Simulation summary

| Crystal | Space group | System | Theory | Cubic forces at classical thermal displacements percent of harmonic | Four phonon percent of heat carrying phonons scattering | Tunnelling percent of conductivity |
|---|---|---|---|---|---|---|
| monoclinic Ca<sub>2</sub>GeO<sub>4</sub> (calcium orthogermanate) | P2<sub>1</sub>/c, monoclinic | at 300 K | r2SCAN meta-GGA | 16 | 17 | 34 |